| Compound | Symmetry | Theory | Result |
|---|---|---|---|
| NdCoB5O10 | P21/c | r2SCAN+U | shortest B–O bond length 1.34 angstrom; shortest Co–O bond length 2.07 angstrom; shortest Nd–O bond length 2.35 angstrom |
| Nb2PdAl intermetallic | P4/mmm | r2SCAN | niobium electric field gradient (Vzz) 5.59 ×10²¹ V/m²; Nb quadrupolar asymmetry parameter ηQ 0.98; size of the Nb NMR quadrupolar coupling CQ 43.3 MHz; highest-frequency Nb NQR line 6.62 MHz; palladium electric field gradient (Vzz) -6.43 ×10²¹ V/m²; Pd quadrupolar asymmetry parameter ηQ 0.00 |
| yttrium rhenium oxide Y6ReO12 | R-3 | HSE06 | highest Re on-site moment magnitude within atom-centered spheres 0.47 μB |
| potassium sodium scandium bromide K3Na3ScBr8 | R-3m | r2SCAN+rVV10 | scandium site moment 0.71 μB |
| iron indium vanadium fluoride FeInVF6 | C2 | r2SCAN+U | shortest V–F bond length 1.92 angstrom; shortest Fe–F bond length 2.02 angstrom; shortest In–F bond length 2.73 angstrom |
| Rh2PtSb | Immm | r2SCAN | width of the hyperbolic frequency range 0.00 eV; mean interband ε″ (800–2500 nm) 38 |
| VCo3Ni12 intermetallic | P4/mmm | r2SCAN | heat of formation -0.03 eV/atom |
| potassium nickel telluride K2NiTe2 | Immm | r2SCAN+rVV10 | size of the Ni NMR quadrupolar coupling CQ 46.4 MHz; highest-frequency Ni NQR line 23.2 MHz; tellurium electric field gradient (Vzz) -22.5 ×10²¹ V/m²; Te quadrupolar asymmetry parameter ηQ 0.00 |
| Er2NiSn6 intermetallic | Cmmm | r2SCAN | Er 5d orbital occupancy per atom 2.3; occupied Er 5d band centre relative to EF -2.35 eV; Ni 3d orbital occupancy per atom 8.9; occupied Ni 3d band centre relative to EF -2.12 eV; Sn 5s orbital occupancy per atom 1.4; occupied Sn 5s band centre relative to EF -7.45 eV |
| HfPtCu4 intermetallic | F-43m | r2SCAN | PDOS(EF) of hafnium 5d orbitals per eV per atom of Hf 0.43; PDOS(EF) of platinum 5d orbitals per eV per atom of Pt 0.11; PDOS(EF) of copper 3d orbitals per eV per atom of Cu 0.12 |
| tetrasulfur dinitride | P42nm | r2SCAN+rVV10 shifted to the HSE06 gap | ordinary index no at 589 nm (E ⊥ c) 3.02; refractive index n in the crystallographic c direction at λ = 589 nm 1.98 |
| SrNiGa intermetallic | P4/nmm | r2SCAN | avg. Bader vol. (Sr) 23.4 Å3; avg. Bader vol. (Ni) 16.9 Å3; avg. Bader vol. (Ga) 29.0 Å3 |
| Ca5Pd2Bi intermetallic | I4/mcm | r2SCAN | ε2 at 0.5 eV excluding the intraband (Drude) term 51; ε2 at 0.75 eV excluding the intraband (Drude) term 35; ε2 at 1 eV excluding the intraband (Drude) term 20; ε2 at 1.25 eV excluding the intraband (Drude) term 13; ε2 at 1.5 eV excluding the intraband (Drude) term 13; ε2 at 2 eV excluding the intraband (Drude) term 9.5 |
| rubidium strontium thorium selenide Rb2SrThSe4 | P2/m | r2SCAN+rVV10 | shortest Th–Se bond length 2.89 angstrom; shortest Sr–Se bond length 3.09 angstrom; shortest Rb–Se bond length 3.37 angstrom |
| FrLuF4 | C2/c | r2SCAN + SOC | spin-orbit-induced spin splitting in the valence band 0.00 meV; valence-band linear Rashba/Dresselhaus spin-splitting coefficient 0.00 eV Å; magnitude of the conduction-band spin splitting 0.00 meV; conduction-band spin-splitting coefficient α 0.00 eV Å |
| Rb3La2SmS6 | C2/m | r2SCAN+rVV10 | me* along b 0.61 mₑ; electron effective mass in a direction tilted 6 degrees from the a axis 0.62 mₑ; conduction-band effective mass at 6° from the normal to the (001) plane 0.69 mₑ |
| yttrium gold sulfide YAuS2 | C2/c | HSE06 | calculated minimum direct band gap 2.55 eV; calculated band gap including spin-orbit coupling 2.21 eV; calculated direct gap Eg,dir with spin-orbit coupling included 2.44 eV |
| La2NiRh3Ga4 | P-4m2 | r2SCAN | shear modulus 22.5 GPa; E-modulus 63.5 GPa; Poisson's ratio 0.41; mass per unit volume 8.29 g/cc; K 115 GPa; AU 1.4 |
| Mg3In2Sn | Cmmm | r2SCAN | DOS at EF with SOC 0.36 per eV per atom |
| thallium lead lanthanum sulfide TlPb2LaS4 | P2/m | r2SCAN+rVV10 | m*h,b 0.19 mₑ; hole effective mass mh* at 7° to the [101] axis 0.27 mₑ; hole effective mass mh* at 7° to the [10−1] axis 0.37 mₑ |
| HfNiSi | F-43m | r2SCAN | band gap pressure coefficient 7.9 meV/GPa; calculated volume deformation potential of the band gap aV -1.31 eV; calculated logarithmic volume derivative of the minimum direct bandgap 0.72 eV; K 166 GPa |
| La3NiAg intermetallic | C2/m | r2SCAN | μ0M 0.069 T; spin polarisation P(EF) -9 % |
| ScAuAl2 intermetallic | Cmcm | r2SCAN | ħω_p (intraband, unscreened) 4.59 eV; lowest unscreened intraband plasma energy over electric-field directions 2.89 eV; lowest bulk plasmon energy 13.35 eV; solar absorptance of an opaque sample 42 %; light transmittance τv of a 10 nm layer 23 %; width of the hyperbolic frequency range 0.00 eV |
| calcium silver bismuth antimonide Ca2Ag2BiSb | Pm | r2SCAN+rVV10 | shortest Ca–Ag bond length 2.90 angstrom; shortest Ag–Sb bond length 2.91 angstrom; shortest Ag–Bi bond length 2.96 angstrom |
| La2Cu2Ga3 intermetallic | C2/m | r2SCAN | Ga 4s orbital occupancy per atom 1.1; occupied Ga 4s band centre relative to EF -6.45 eV; Ga 4p orbital occupancy per atom 2.3; occupied Ga 4p band centre relative to EF -2.64 eV |
| Fe2Rh | P4/mmm | r2SCAN | rhodium site moment 1.04 μB |
| Sc2(TeO3)3 | P63/m | r2SCAN shifted to the HSE06 gap | long-wavelength index of refraction 1.89; optical dielectric constant 3.57; refractive index at a wavelength of 589 nm 1.93; long-wavelength refractive-index anisotropy 0.054; birefringence at 589 nm 0.057; νd 30 |
| CaMgAl intermetallic | Pmmn | r2SCAN | size of the Mg NMR quadrupolar coupling CQ 3.68 MHz; highest-frequency Mg NQR line 1.01 MHz; aluminum electric field gradient (Vzz) 1.62 ×10²¹ V/m²; Al quadrupolar asymmetry parameter ηQ 0.59; size of the Al NMR quadrupolar coupling CQ 5.74 MHz; highest-frequency Al NQR line 1.63 MHz |
| zirconium vanadium boride ZrV2B6 | P6/mmm | r2SCAN | ħω_p (intraband, unscreened) 3.87 eV; lowest bulk plasmon energy 10.90 eV; plasmonic quality factor −ε1/ε2 at 633 nm 0.08; solar absorptance of an opaque sample 42 %; light transmittance τv of a 10 nm layer 29 %; mean interband ε″ (800–2500 nm) 41 |
| sodium europium molybdate | I-4 | HSE06 | calculated band gap 3.05 eV |
| Pd9CuAl2 intermetallic | P4/mmm | r2SCAN | real part ε1 of the complex permittivity for 633 nm light -10; ε″(633 nm) 23 |
| PbCd(SeO4)2 | R-3 | r2SCAN | CBM effective mass 0.64 mₑ |